According to r2SCAN, palladium solute at the Σ11[11̄0](113) symmetrical tilt grain boundary in face-centered cubic rhodium (most stable site, one solute atom per 0.84 nm²) has a nearest Rh neighbour distance from the Pd solute of 2.71 Å, a Bader charge on the Pd solute atom of -0.10 e and a V_Vor(Pd solute) of 14.9 Å^3.